Simulation summary

[RPBE//rev-vdW-DF2] the reaction HCOOH* → CHOH* + O* on Mo(321) precovered with 6.3 Br per nm², 1.11 nm² cell: reverse activation barrier from the separately adsorbed products = 1.60 eV, coverage-induced shift of the transition-state energy from its clean-surface value, both relative to the gas phase = 0.98 eV
[rev-vdW-DF2] SiH3Cl* → SiH2Cl* + H*, Co/Si-terminated CoSi(100), 0.6 iPr-dad nm⁻² precoverage, 1.56 nm² cell, iPr-dad: 1,4-diisopropyl-1,4-diazabutadiene (remark: this method missed its lab check on clean surfaces' barriers): reverse activation barrier from the separately adsorbed products = 0.64 eV, transition-state level on the energy profile, with the gas-phase reactant as zero = -1.41 eV
[r²SCAN+rVV10//rev-vdW-DF2] surface reaction SiH3Cl(ad) → SiH3(ad) + Cl(ad) on the Si termination of tetragonal WSi2(112) in the presence of preadsorbed Si (14.5 atoms per nm²), slab area 1.24 × 10⁻¹⁴ cm² per cell (remark: the same calculation in rev-vdW-DF2 missed its lab check on clean surfaces' barriers; the surface itself rearranges; the search may have missed a lower arrangement of the layer): reverse activation barrier from the separately adsorbed products = 1.94 eV
[rev-vdW-DF2] reaction SiHCl3* → SiHCl2* + Cl* on Ni-terminated δ-Ni2Si(100) (b < a < c) with 22.9 Ni per nm² preadsorbed, slab area 1.05 × 10⁻¹⁴ cm² per cell (remark: this method missed its lab check on clean surfaces' barriers; the saddle is mainly another motion than the bond's breaking): reverse activation barrier from the separately adsorbed products = 2.43 eV, transition-state level on the energy profile, with the gas-phase reactant as zero = -0.77 eV
[RPBE//rev-vdW-DF2] *CH3CH2I → *CH2CH2I + *H on CO*-precovered Rh(111), 9.9 CO* nm⁻², slab area 1.01 × 10⁻¹⁴ cm² per cell: reverse activation barrier from the separately adsorbed products = 0.44 eV, transition-state level on the energy profile, with the gas-phase reactant as zero = 2.74 eV, coverage-induced shift of the transition-state energy from its clean-surface value, both relative to the gas phase = 2.80 eV
[r²SCAN+rVV10//rev-vdW-DF2] cleavage of SiH3CH3* into SiH2CH3* + H* on a tetragonal MoSi2(112) slab terminated by Si and pre-covered by 1.8 C6H6 per nm², slab area 1.65 × 10⁻¹⁴ cm² per cell (remark: the same calculation in rev-vdW-DF2 missed its lab check on clean surfaces' barriers; an adsorbed state may be short-lived): reverse activation barrier from the separately adsorbed products = 1.28 eV
[r²SCAN+rVV10//rev-vdW-DF2] decomposition of SiH2I2* to SiHI2* + H* over Ni/Si-terminated NiSi(111) in the presence of preadsorbed atomic iodine (5.2 atoms/nm²), slab area 1.16 × 10⁻¹⁴ cm² per cell (remark: the same calculation in rev-vdW-DF2 missed its lab check on clean surfaces' barriers; the layer rearranges into a higher form than its reference, and a lower one may exist; an adsorbed state may be short-lived): reverse activation barrier from the separately adsorbed products = 0.79 eV
[r²SCAN+rVV10//rev-vdW-DF2] surface reaction Al(CH3)3(a) → Al(CH3)2(a) + CH3(a) on Al-terminated Al3Ta(110) with I preadsorbed at 5.7 atoms nm⁻², slab area 1.4 × 10⁻¹⁴ cm² per cell (remark: the same calculation in rev-vdW-DF2 missed its lab check on clean surfaces' barriers; an adsorbed state may be short-lived; the layer rearranges into a higher form than its reference, and a lower one may exist; only an estimate, as no saddle converged): reverse activation barrier from the separately adsorbed products = 0.51 eV
[RPBE//rev-vdW-DF2] NH3(ads) → NH2(ads) + H(ads) on Ir(211) at a F precoverage of 14.6 nm⁻², slab area 1.09 × 10⁻¹⁴ cm² per cell (remark: the layer rearranges into a lower form than its reference; the layer rearranges into a higher form than its reference, and a lower one may exist; the layer has a lower arrangement that the search missed; the barrier may be too high, as the path starts above the reactants' lowest state; the surface itself rearranges): reverse activation barrier from the separately adsorbed products = 1.38 eV
[rev-vdW-DF2] the reaction IrCl* → Ir* + Cl* on Al/Ir-terminated IrAl(110) precovered with 6.8 Al(CH3) per nm², 1.02 nm² cell (remark: this method missed its lab check on clean surfaces' barriers; the layer rearranges into a higher form than its reference, and a lower one may exist; an adsorbed state may be short-lived; only an estimate, as no saddle converged): reverse activation barrier from the separately adsorbed products = 0.18 eV
[RPBE//rev-vdW-DF2] SiH3Cl(ads) → SiH2Cl(ads) + H(ads) on NbSi2(10-12) (Si termination, F precoverage 16.3 nm⁻²), slab area 1.53 × 10⁻¹⁴ cm² per cell (remark: the surface itself rearranges; an adsorbed state may be short-lived; the layer rearranges into a higher form than its reference, and a lower one may exist; the layer has a lower arrangement that the search missed; the layer rearranges into a lower form than its reference; may include a further rebuilding of the surface; only an estimate, as no saddle converged): reverse activation barrier from the separately adsorbed products = 0.59 eV